First-principles data

ωB97X-D3(BJ) predicts that the oxidative addition reaction [Cu(acac)] + SiH$_{2}$Cl$_{2}$ → [CuH(SiHCl$_{2}$)(acac)] in the gas phase (acac: acetylacetonate) (remark: a species has a lower, rearranged form; a species is a high-lying triplet, not what would really form) has a Hirshfeld charge on the Cu in the product of 0.50 e.